Calculated properties

diffusion of the pair of substitutional As and a vacancy on Si sites along the (110) twin boundary in MnP-type NiSi | r2SCAN (remark: not checked against measurements) | segregation energy of the defect from the NiSi lattice interior (negative = trapped at the boundary): -0.76 eV